SCAN predicts that AlGeTe3 (P-31m) (remark: doubtful) has a conduction-band effective mass of 0.28 m0. HISS gives Ba3Eu3Ca2Mg4 (I4/mmm) (remark: not the ground state) a calculated bandgap energy of 0.0 eV. PBEsol predicts that Ba2HfS4 (I4/mmm) (biaxial ε∥ = -1.5%, (001) plane) has a calculated bandgap energy of 0.7 eV. PBEsol gives Ta2Ni4Al3Ge3 (I4/mmm) a lowest zone-center optical phonon frequency (negative if imaginary) of 71.47 cm^-1. LDA predicts that ScCuZnAl (F-43m) has a V/N of 14 Å3/atom. HSE06 predicts that α-SnS (Pnma) (under 1.5 GPa pressure) has a calculated min. direct gap of 1.473 eV. Measurements on SnS (orthorhombic, Pnma) at ambient pressure find a smallest direct gap of 1.3 eV (approximate). r²SCAN+rVV10 gives MoNiSi2 (P4/nmm) an average DOS within approximately ±0.2 eV of the Fermi level of 0.222 states/eV per atom. PBEsol gives MgAg2TiSe4 (I-4) (+0.75% shear strain between [110] and [001]) a lowest zone-center optical phonon frequency (negative if imaginary) of 22.76 cm^-1, a direction-averaged optical dielectric constant of 8.849 and a directionally averaged long-wavelength refractive index of 2.975. PBEsol predicts that Y3Sc5O4 (C2) has a V/N of 17 Å3/atom. HSE06 gives MnCr2CuN (P4/mmm) an average DOS within approximately ±0.2 eV of the Fermi level of 0.254 states/eV per atom, a near-EF spin polarization of -68.05 % and a largest local spin magnetic moment μ_spin of 3.996 μB. r²SCAN+D3(BJ) gives TaVWRu (P4mm) (-4.5% uniaxial strain along [110]) an average DOS within approximately ±0.2 eV of the Fermi level of 0.422 states/eV per atom, a mean carrier speed at the Fermi energy of 3.715 10⁵ m/s, a ΔE vs. the undeformed cell of 27.47 meV/atom and a σ (uniaxial, tension positive) of -12.84 GPa. r2SCAN predicts that ordered KYSe1.5S0.5 (Cm) has a low-frequency dielectric constant of 11.